At the HSE06 level, CrSe2 (R3m) shows a theoretical E_g (1L) of 0.56 eV. At the r²SCAN with HSE06 band edges level, Ca on Si's site in α-Si3N4 (P31c) (site 6c at 0.08 0.51 0, in the growth that favours it most) shows a defect formation energy at mid-gap of 4.14 eV. According to r2SCAN, a (110) slab of Mn3InC (Pm-3m) (outermost layer MnInC, subsurface 2 Mn) has a vacuum work function of 4.4 eV. At the HSE06 level, a (110) slab of Sr2MnO4 (I4/mmm) (outermost layer half a layer of O, subsurface Sr2MnO2, from the bulk band edges) shows a conduction band minimum below the vacuum level of 4.2 eV. According to r²SCAN with HSE06 band edges, Ca vacancy in Na2Ca3Si6O16 (P-1) (site 2i at 0.47 0.62 0.62) has an unpaired-electron count n_unp at a net charge of +2 of 0.00, an unpaired-electron count n_unp at a net charge of +1 of 1, an unpaired-electron count n_unp at a net charge of 0 of 0.00, an unpaired-electron count n_unp at a net charge of -1 of 1 and an unpaired-electron count n_unp at a net charge of -2 of 0.00. At the r2SCAN level, hole self-trapping in LaCuS2 (P21/c) (remark: no self-trapped carrier was found) shows an E_ST of 0.00 eV. According to r2SCAN, a (0001) slab of ErNi4B (P6/mmm) (outermost layer ErNi2, subsurface 3 Ni and, on the other side, outermost layer 3 Ni, subsurface ErB2) has a mean E_surf of 2.10 J m-2 and a mean surface stress (f_xx + f_yy)/2 (tension positive) of 1.4 N/m. At the r²SCAN with HSE06 band edges level, N_S in wurtzite-stannite Cu2CdSiS4 (site 2a at 0 0.71 0.34) (remark: further charges may be stable) shows a zero-phonon line for electron capture in charge state 0 of 1.68 eV, a Franck–Condon shift for electron capture at charge 0 of 0.18 eV, an average phonon energy for electron capture in charge state 0 of 49 meV, a classical barrier for electron capture by multiphonon emission at a center of charge 0 of 3.06 eV, a photoluminescence peak energy for radiative recombination of a conduction-band electron with the defect in charge state 0 of 1.50 eV and a FWHM at 300 K of the luminescence from electron capture by a centre of charge 0 of 0.26 eV. At the r2SCAN level, the (001) surface of CaGa (Cmcm) (ending in CaGa over CaGa) shows a surface energy of 1.1 J m-2. According to r²SCAN with HSE06 band edges, N_O in CsNa8B21O36 (I-4) (site 8g at 0.07 0.2 0.53, in the growth that favours it most) has a defect formation energy at mid-gap of 2.09 eV. At the r²SCAN+U+rVV10 level, Mn3PtO8 (R-3m) shows an electron affinity of the monolayer of 6.18 eV, a net magnetisation M of the isolated layer of 9 μB per formula unit, a single-layer thickness (outermost atoms, center to center) of 1.93 Å, a layer strain upon isolation from the bulk of -0.3 %, a stacking period per layer in the parent crystal of 4.37 Å and a shortest interlayer contact of 2.95 Å. At the r2SCAN level, a (111) slab of WFe4Pt (F-43m) (outermost layer Pt, subsurface Fe) shows a vacuum work function of 4.9 eV. According to r2SCAN, a (10-10) slab of 6H-SiC (P63mc) (outermost layer SiC, subsurface SiC, from the bulk band edges) has an ionisation energy of 5.9 eV. When SiC (phase not stated) is measured, the ionisation energy is 6.5 eV (approximate value). At the r2SCAN level, a configurationally random alloy of Cu2V1.5As0.5O7 (C2/c) shows a formation energy per atom of -1.7 eV atom⁻¹. According to r²SCAN with HSE06 band edges, an Er-on-Ag substitution in Ag1 Al2 Cu1 O4 (P-6m2) (remark: further charges may be stable) has a FWHM at 300 K of the luminescence from electron capture by a centre of charge +2 of 0.38 eV. According to r²SCAN with HSE06 band edges, Al_Zr in Ba6SrZr(BO3)6 (R-3) (remark: further charges may be stable) has a FWHM at 300 K of the luminescence from electron capture by a centre of charge 0 of 0.77 eV.